[harmonic transition-state theory on RPBE//rev-vdW-DF2] the reaction CH3C(CH2)O* → CH3C(CH)O* + H* on Mo(110): log10 of the forward rate constant in s⁻¹ (200 °C) = 9.3, log10 of the forward rate constant in s⁻¹ (300 °C) = 10.0, log10 of the forward rate constant in s⁻¹ (400 °C) = 10.5, log10 of the backward rate constant in s⁻¹ (300 °C, per site at unit coverages) = 5.5
[harmonic transition-state theory on optB88-vdW//rev-vdW-DF2] the reaction Ru(chd)(CO)3* → Ru(CO)3* + chd* on Ru(0001) precovered with 1.3 chd per nm², 1.59 nm² cell, chd: 1,3-cyclohexadiene (remark: the same calculation in rev-vdW-DF2 missed its lab check on clean surfaces' barriers; the search may have missed a lower arrangement of the layer; may be too fast, as any rise to the separated fragments isn't counted): log10 of the forward rate constant in s⁻¹ (200 °C) = 3.4, log10 of the forward rate constant in s⁻¹ (300 °C) = 5.4, log10 of the forward rate constant in s⁻¹ (400 °C) = 6.7, log10 of the reaction probability per collision from the gas (300 °C, if the layer doesn't block it) = 0.0